Simulation summary

PBEsol predicts that YAl5N6 (P2/m) has a hole effective mass mh* harmonically averaged over directions of 0.514 m0.

r2SCAN+D4 predicts that InGa5Te6 (Cm, monoclinic) has a hole effective mass mh* harmonically averaged over directions of 0.307 m0.

PBEsol gives In2GaP3 (Cmc21, orthorhombic) a hole effective mass mh* harmonically averaged over directions of 0.187 m0.

PBE gives ordered Cd0.2Zn0.8S0.2Te0.8 (Imm2, orthorhombic) a hole effective mass mh* harmonically averaged over directions of 0.186 m0, a Hill shear modulus of 21.39 GPa and an isotropic Young's modulus in the Voigt–Reuss–Hill (VRH) scheme of 55.41 GPa.

LDA+U predicts that ordered Mg0.5Zn0.5VF5 (C2, monoclinic) (remark: doubtful) has a hole effective mass mh* harmonically averaged over directions of 5.615 m0.

LDA+U gives ordered Zr0.25Ti0.75O2 (C222, orthorhombic) (remark: doubtful) a hole effective mass mh* harmonically averaged over directions of 2.601 m0.

r2SCAN gives Ga3BP4 (P-43m) a hole effective mass mh* harmonically averaged over directions of 0.300 m0 and a mixing energy relative to GaP and BP in the F-43m structure of 145.8 meV atom⁻¹.

optB88-vdW predicts that a two-dimensional crystal of PbSe (Cmcm, orthorhombic) (2 layers) (remark: doubtful) has a hole effective mass mh* harmonically averaged over directions of 0.153 m0.

PBE gives MgGeO3 (C2/m, monoclinic) (remark: doubtful) a hole effective mass mh* harmonically averaged over directions of 3.089 m0.

WC gives Sc3B2AlN6 (Cm) (remark: doubtful) a hole effective mass mh* harmonically averaged over directions of 1.617 m0.

PBEsol predicts that BaSeS (Cc, monoclinic) (remark: doubtful) has a hole effective mass mh* harmonically averaged over directions of 1.378 m0.

PBE+D3(BJ) gives a two-dimensional crystal of tetragonal BaSnF4 (2 layers) a hole effective mass mh* harmonically averaged over directions of 1.770 m0.

rVV10 predicts that a two-dimensional crystal of PbBr2 (P63mc, hexagonal) (3 layers) (remark: doubtful) has a hole effective mass mh* harmonically averaged over directions of 2.399 m0.

TASK gives ordered Hf0.5Zr0.5Ge0.5Si0.5O4 (Pm, monoclinic) a hole effective mass mh* harmonically averaged over directions of 1.881 m0.

MS2 gives ordered Sn2.5Ge0.5N4 (Pm, monoclinic) (remark: doubtful) a hole effective mass mh* harmonically averaged over directions of 2.162 m0.

r2SCAN gives Sc3Al2InN6 (Cm, monoclinic) a hole effective mass mh* harmonically averaged over directions of 0.614 m0 and a mixing energy relative to ScInN2 and ScAlN2 in the C2/m structure of 30.52 meV atom⁻¹.